{"formula": "In3Ru", "sg": "P4_2/mnm, tetragonal", "case": "+2.4% strain along the [110] axis, no transverse cell relaxation", "xc": "DFT (PBEsol)", "lowest optical phonon frequency at Γ (imaginary shown as negative) [cm⁻¹]": 47.87}